Simulation summary

Within DFT-HSE06, Cd1 Cu1 Y1 (I4mm, tetragonal) (constrained to the YAgCu lattice) is found to have a density of electronic states g(E) within roughly 0.2 eV on either side of the Fermi level of 0.418 states/eV per atom and an average band velocity magnitude at E_F of 4.973 10⁵ m/s.
Within DFT-r2SCAN, Ag2 Cl6 Sn1 (R-3, rhombohedral) (remark: without LO-TO splitting) is found to have a highest optical phonon frequency at Γ of 290 cm-1.
Within DFT-PBEsol, Au2 Ge1 S2 Se2 Sr1 (C2, monoclinic) is found to have a Γ-point frequency of the computational cell's topmost phonon branch of 359.6 cm-1.
Within DFT-PBEsol, Ge1 In1 Lu2 (Amm2, orthorhombic) is found to have an isotropic Poisson ratio (VRH) of 0.258, a speed of sound (longitudinal, polycrystalline) of 3.802 km s⁻¹, an aggregate shear-wave velocity V_S of 2.171 km s⁻¹ and a Debye temperature (elastic) of 252.5 K.
Ir1 Si2 Ta1 (Pmc21, orthorhombic) was studied in DFT-PBEsol, where its volume equals 14.4 Å³/atom.
Within optB88-vdW, Rh2 Ru1 Sc3 (P-3m1, trigonal) is found to have a density of electronic states g(E) within roughly 0.4 eV on either side of the Fermi level of 0.372 states/eV per atom.
Within DFT-r2SCAN, B1 In1 N2 (P-4m2, tetragonal) ([001] axis strained uniaxially by +3%) is found to have a unit-cell parameter a of 2.908 angstrom, a c of 4.800 angstrom, a density of 6.288 g/cc, a nearest-neighbor distance averaged over all atoms of 1.791 angstrom, a shortest center-to-vertex distance in the B coordination polyhedron of 1.676 angstrom and a maximum first-shell bond length around boron of 1.676 angstrom.
Within DFT-PBEsol, β1-Cu3Al (Fm-3m, cubic) ([111] axis strained uniaxially by -1.5%) is found to have a density of electronic states g(E) within roughly 0.2 eV on either side of the Fermi level of 0.264 states/eV per atom, an average band velocity magnitude at E_F of 11.73 10⁵ m/s, a strain energy of 2.531 meV/atom and a uniaxial tensile stress (negative in compression) of -4.713 GPa.